- titanium tantalum gallium carbide TiTa3Ga2C2 in P3m1, No. 156: r²SCAN (remark: metallic, and in good metals electrons carry most of the heat) Pugh ratio (K/G) 1.62, longitudinal sound velocity v_L 5.66 km/s, shear wave velocity 3.30 km/s, mean sound velocity v_m 3.66 km/s, T_Debye 452 K, lower limit of lattice thermal conductivity 1.2 W m-1 K-1
- MgGa6Al in P4/mmm: r²SCAN (remark: metallic, and in good metals electrons carry most of the heat) Pugh ratio (K/G) 6.69, longitudinal sound velocity v_L 3.62 km/s, shear wave velocity 1.28 km/s, mean sound velocity v_m 1.45 km/s, T_Debye 167 K, lower limit of lattice thermal conductivity 0.51 W m-1 K-1
- LaFe2AsN in Cmcm: r²SCAN (remark: metallic, and in good metals electrons carry most of the heat) Pugh ratio (K/G) 1.79, longitudinal sound velocity v_L 5.44 km/s, shear wave velocity 3.08 km/s, mean sound velocity v_m 3.42 km/s, T_Debye 409 K, lower limit of lattice thermal conductivity 1.0 W m-1 K-1
- Ce(H2PO2)3·H2O in P-1, No. 2: r2SCAN+rVV10 Pugh ratio (K/G) 2.55, longitudinal sound velocity v_L 3.85 km/s, shear wave velocity 1.96 km/s, mean sound velocity v_m 2.19 km/s, T_Debye 291 K, lower limit of lattice thermal conductivity 0.86 W m-1 K-1
- C15H12O2 in P21, No. 4: r2SCAN+rVV10 Pugh ratio (K/G) 2.35, longitudinal sound velocity v_L 3.69 km/s, shear wave velocity 1.92 km/s, mean sound velocity v_m 2.15 km/s, T_Debye 307 K, lower limit of lattice thermal conductivity 0.96 W m-1 K-1
- Y4SiCBi in Cmcm, No. 63: r²SCAN (remark: metallic, and in good metals electrons carry most of the heat) Pugh ratio (K/G) 1.73, longitudinal sound velocity v_L 4.79 km/s, shear wave velocity 2.73 km/s, mean sound velocity v_m 3.04 km/s, T_Debye 309 K, lower limit of lattice thermal conductivity 0.67 W m-1 K-1
- barium erbium copper selenide BaErCuSe3 in Cmcm, No. 63: r2SCAN+rVV10 Pugh ratio (K/G) 1.79, longitudinal sound velocity v_L 3.79 km/s, shear wave velocity 2.15 km/s, mean sound velocity v_m 2.39 km/s, T_Debye 243 K, lower limit of lattice thermal conductivity 0.53 W m-1 K-1
- Mg4PdAu3 intermetallic in R-3m, No. 166: r²SCAN (remark: metallic, and in good metals electrons carry most of the heat) Pugh ratio (K/G) 2.56, longitudinal sound velocity v_L 3.87 km/s, shear wave velocity 1.96 km/s, mean sound velocity v_m 2.20 km/s, T_Debye 254 K, lower limit of lattice thermal conductivity 0.65 W m-1 K-1
- Hf3SnB in Cmcm: r²SCAN (remark: metallic, and in good metals electrons carry most of the heat) Pugh ratio (K/G) 1.54, longitudinal sound velocity v_L 4.59 km/s, shear wave velocity 2.71 km/s, mean sound velocity v_m 3.00 km/s, T_Debye 335 K, lower limit of lattice thermal conductivity 0.78 W m-1 K-1
- Na2Zn(SO4)2·4H2O in P21/c: r²SCAN Pugh ratio (K/G) 1.80, longitudinal sound velocity v_L 5.18 km/s, shear wave velocity 2.93 km/s, mean sound velocity v_m 3.26 km/s, T_Debye 453 K, lower limit of lattice thermal conductivity 1.3 W m-1 K-1
- CdC12N2H10Br2 in P-1, No. 2: r2SCAN+rVV10 Pugh ratio (K/G) 2.35, longitudinal sound velocity v_L 3.70 km/s, shear wave velocity 1.93 km/s, mean sound velocity v_m 2.15 km/s, T_Debye 286 K, lower limit of lattice thermal conductivity 0.83 W m-1 K-1
- Zr6RhSn2 intermetallic in P-62m, No. 189: r²SCAN (remark: metallic, and in good metals electrons carry most of the heat) Pugh ratio (K/G) 2.14, longitudinal sound velocity v_L 5.05 km/s, shear wave velocity 2.71 km/s, mean sound velocity v_m 3.02 km/s, T_Debye 322 K, lower limit of lattice thermal conductivity 0.74 W m-1 K-1
- vanadium chromium boride V3Cr3B4 in Amm2, No. 38: r²SCAN (remark: metallic, and in good metals electrons carry most of the heat) Pugh ratio (K/G) 1.34, longitudinal sound velocity v_L 9.63 km/s, shear wave velocity 5.89 km/s, mean sound velocity v_m 6.50 km/s, T_Debye 922 K, lower limit of lattice thermal conductivity 2.7 W m-1 K-1
- YCo4 in I4/mmm: r²SCAN (remark: metallic, and in good metals electrons carry most of the heat) Pugh ratio (K/G) 2.50, longitudinal sound velocity v_L 5.31 km/s, shear wave velocity 2.71 km/s, mean sound velocity v_m 3.04 km/s, T_Debye 368 K, lower limit of lattice thermal conductivity 0.99 W m-1 K-1
- bismuth manganese sulfide Bi2MnS4 in Fd-3m, No. 227: r2SCAN+rVV10 Pugh ratio (K/G) 3.21, longitudinal sound velocity v_L 4.01 km/s, shear wave velocity 1.88 km/s, mean sound velocity v_m 2.12 km/s, T_Debye 215 K, lower limit of lattice thermal conductivity 0.50 W m-1 K-1
- SrZr3N4 in P63/mmc: r²SCAN (remark: metallic, and in good metals electrons carry most of the heat) Pugh ratio (K/G) 1.49, longitudinal sound velocity v_L 7.67 km/s, shear wave velocity 4.57 km/s, mean sound velocity v_m 5.06 km/s, T_Debye 638 K, lower limit of lattice thermal conductivity 1.7 W m-1 K-1
- vanadomalayaite (VCaSiO5): r2SCAN+U Pugh ratio (K/G) 1.91, longitudinal sound velocity v_L 8.06 km/s, shear wave velocity 4.48 km/s, mean sound velocity v_m 4.99 km/s, T_Debye 663 K, lower limit of lattice thermal conductivity 1.9 W m-1 K-1
- C10H8CoN8O2 in P-1, No. 2: r2SCAN+rVV10 Pugh ratio (K/G) 1.97, longitudinal sound velocity v_L 4.43 km/s, shear wave velocity 2.44 km/s, mean sound velocity v_m 2.72 km/s, T_Debye 375 K, lower limit of lattice thermal conductivity 1.1 W m-1 K-1
- potassium thiotellurite (K2TeS3) in P21/c, No. 14: r2SCAN+rVV10 Pugh ratio (K/G) 1.72, longitudinal sound velocity v_L 3.15 km/s, shear wave velocity 1.81 km/s, mean sound velocity v_m 2.01 km/s, T_Debye 190 K, lower limit of lattice thermal conductivity 0.38 W m-1 K-1
- TaPt3 intermetallic in P21/m, No. 11: r²SCAN (remark: metallic, and in good metals electrons carry most of the heat) Pugh ratio (K/G) 2.58, longitudinal sound velocity v_L 4.60 km/s, shear wave velocity 2.33 km/s, mean sound velocity v_m 2.61 km/s, T_Debye 311 K, lower limit of lattice thermal conductivity 0.83 W m-1 K-1
- ZrCu7Al5 intermetallic in Imm2, No. 44: r²SCAN (remark: metallic, and in good metals electrons carry most of the heat) Pugh ratio (K/G) 1.64, longitudinal sound velocity v_L 6.35 km/s, shear wave velocity 3.69 km/s, mean sound velocity v_m 4.09 km/s, T_Debye 511 K, lower limit of lattice thermal conductivity 1.3 W m-1 K-1
- CaRu2AsP in I4mm: r²SCAN (remark: metallic, and in good metals electrons carry most of the heat) Pugh ratio (K/G) 1.50, longitudinal sound velocity v_L 5.39 km/s, shear wave velocity 3.20 km/s, mean sound velocity v_m 3.55 km/s, T_Debye 410 K, lower limit of lattice thermal conductivity 0.99 W m-1 K-1
- Ba6CuN2 in C2/m: r2SCAN+rVV10 (remark: metallic, and in good metals electrons carry most of the heat) Pugh ratio (K/G) 1.75, longitudinal sound velocity v_L 2.34 km/s, shear wave velocity 1.33 km/s, mean sound velocity v_m 1.48 km/s, T_Debye 129 K, lower limit of lattice thermal conductivity 0.24 W m-1 K-1
- SrMgPt2Al2 intermetallic in P-3m1, No. 164: r²SCAN (remark: metallic, and in good metals electrons carry most of the heat) Pugh ratio (K/G) 2.19, longitudinal sound velocity v_L 4.11 km/s, shear wave velocity 2.19 km/s, mean sound velocity v_m 2.45 km/s, T_Debye 267 K, lower limit of lattice thermal conductivity 0.63 W m-1 K-1
- AsTeSe2 in P1, No. 1: r2SCAN+rVV10 Pugh ratio (K/G) 1.53, longitudinal sound velocity v_L 1.89 km/s, shear wave velocity 1.12 km/s, mean sound velocity v_m 1.24 km/s, T_Debye 116 K, lower limit of lattice thermal conductivity 0.23 W m-1 K-1
- Y6SiAs2Se3 in C2/m, No. 12: r²SCAN (remark: metallic, and in good metals electrons carry most of the heat) Pugh ratio (K/G) 1.50, longitudinal sound velocity v_L 5.26 km/s, shear wave velocity 3.13 km/s, mean sound velocity v_m 3.46 km/s, T_Debye 355 K, lower limit of lattice thermal conductivity 0.76 W m-1 K-1
- Rb5SbO5 in C2, No. 5: r²SCAN Pugh ratio (K/G) 2.39, longitudinal sound velocity v_L 3.20 km/s, shear wave velocity 1.66 km/s, mean sound velocity v_m 1.86 km/s, T_Debye 199 K, lower limit of lattice thermal conductivity 0.47 W m-1 K-1
- lithium chromium chloride Li5CrCl8 in Cmmm, No. 65: r2SCAN+U Pugh ratio (K/G) 1.56, longitudinal sound velocity v_L 4.55 km/s, shear wave velocity 2.67 km/s, mean sound velocity v_m 2.96 km/s, T_Debye 330 K, lower limit of lattice thermal conductivity 0.77 W m-1 K-1
- tantalum zinc germanide Ta4ZnGe in P4/mcc, No. 124: r²SCAN (remark: metallic, and in good metals electrons carry most of the heat) Pugh ratio (K/G) 1.65, longitudinal sound velocity v_L 5.11 km/s, shear wave velocity 2.96 km/s, mean sound velocity v_m 3.28 km/s, T_Debye 383 K, lower limit of lattice thermal conductivity 0.94 W m-1 K-1
- yttrium bismuth arsenide Y5Bi4As in I4/mmm, No. 139: r2SCAN+rVV10 (remark: metallic, and in good metals electrons carry most of the heat) Pugh ratio (K/G) 1.59, longitudinal sound velocity v_L 3.92 km/s, shear wave velocity 2.29 km/s, mean sound velocity v_m 2.54 km/s, T_Debye 244 K, lower limit of lattice thermal conductivity 0.49 W m-1 K-1
- Ba5Ca intermetallic in C2/m, No. 12: r²SCAN (remark: metallic, and in good metals electrons carry most of the heat) Pugh ratio (K/G) 1.72, longitudinal sound velocity v_L 2.27 km/s, shear wave velocity 1.30 km/s, mean sound velocity v_m 1.45 km/s, T_Debye 108 K, lower limit of lattice thermal conductivity 0.17 W m-1 K-1
- Bi2YO4Br in P4/mmm, No. 123: r²SCAN Pugh ratio (K/G) 1.79, longitudinal sound velocity v_L 4.10 km/s, shear wave velocity 2.32 km/s, mean sound velocity v_m 2.58 km/s, T_Debye 296 K, lower limit of lattice thermal conductivity 0.72 W m-1 K-1